## monoclinic As4BaSr (Pm, monoclinic), temp. 300 K
r²SCAN+rVV10 results
remark: metallic, and in good metals electrons carry most of the heat; the lattice part leaves out scattering by electrons, so may be too high
κ_L ∥ a (within one 100 nm grain): 1.4 W/(m·K)
intragrain lattice thermal conductivity along b for a grain size of 100 nm: 3.2 W/(m·K)
κ_L along c in a single 100 nm grain: 0.92 W/(m·K)

## NaTlNiF6 (P-31c), at 300 K
r²SCAN+U results
κ_L ∥ a (within one 100 nm grain): 1.7 W/(m·K)
intragrain lattice thermal conductivity along b for a grain size of 100 nm: 1.7 W/(m·K)
κ_L along c in a single 100 nm grain: 1.0 W/(m·K)

## Dy4B6O15 (C2/c), at 600 K
DFT-r2SCAN results
κ_L ∥ a (within one 100 nm grain): 2.1 W/(m·K)
intragrain lattice thermal conductivity along b for a grain size of 100 nm: 2.7 W/(m·K)
κ_L along c in a single 100 nm grain: 2.3 W/(m·K)

## Sr5Si2P6 (Pbam), at 300 K
r²SCAN+rVV10 results
κ_L ∥ a (within one 100 nm grain): 1.6 W/(m·K)
intragrain lattice thermal conductivity along b for a grain size of 100 nm: 1.4 W/(m·K)
κ_L along c in a single 100 nm grain: 4.2 W/(m·K)

## monoclinic Se5Te (C2, monoclinic), temp. 600 K
r²SCAN+rVV10 results
κ_L ∥ a (within one 100 nm grain): 0.38 W/(m·K)
intragrain lattice thermal conductivity along b for a grain size of 100 nm: 0.45 W/(m·K)
κ_L along c in a single 100 nm grain: 1.3 W/(m·K)

## Ca5Ge2P6 (Pbam), at 300 K
DFT-r2SCAN results
κ_L ∥ a (within one 100 nm grain): 2.2 W/(m·K)
intragrain lattice thermal conductivity along b for a grain size of 100 nm: 1.4 W/(m·K)
κ_L along c in a single 100 nm grain: 4.2 W/(m·K)

## tetragonal Cd4MgTe5 (I-4m2, tetragonal), temp. 300 K
r²SCAN+rVV10 results
κ_L ∥ a (within one 100 nm grain): 2.0 W/(m·K)
intragrain lattice thermal conductivity along b for a grain size of 100 nm: 2.0 W/(m·K)
κ_L along c in a single 100 nm grain: 1.3 W/(m·K)

## κ-Ga2O3 (Pna21), at 600 K
DFT-r2SCAN results
κ_L ∥ a (within one 100 nm grain): 2.2 W/(m·K)
intragrain lattice thermal conductivity along b for a grain size of 100 nm: 1.8 W/(m·K)
κ_L along c in a single 100 nm grain: 1.6 W/(m·K)